{"formula": "AuSn (001)", "sg": "P2_1/m", "case": "Au termination above Sn", "xc": "r²SCAN", "surface energy [J/m2]": 0.50}
{"formula": "InMoO4 (01-12)", "sg": "P-3m1", "case": "2 O termination above O", "xc": "r2SCAN+U", "surface energy [J/m2]": 0.40}